{"compound": "hcp Pt", "space_group": "P63/mmc", "system": "+4.5% biaxial (0001) strain at constant perpendicular cell length", "method": "MACE-MPA-0 (machine-learned potential)", "remark": "without LO-TO splitting", "highest-frequency Γ mode without LO–TO splitting [cm-1]": 115}
{"compound": "hexagonal MgB2", "system": "under uniaxial strain of +4.5% in the [1-100] direction, other dimensions fixed", "method": "PBE", "remark": "without LO-TO splitting", "highest-frequency Γ mode without LO–TO splitting [cm-1]": 675}
{"compound": "ZrGeSi2O8", "space_group": "Imm2", "method": "MACE-MPA-0 (machine-learned potential)", "remark": "without LO-TO splitting", "highest-frequency Γ mode without LO–TO splitting [cm-1]": 887}
{"compound": "TaSnSe4", "space_group": "P-6m2", "method": "PBE+D3(BJ)", "remark": "without LO-TO splitting", "highest-frequency Γ mode without LO–TO splitting [cm-1]": 233}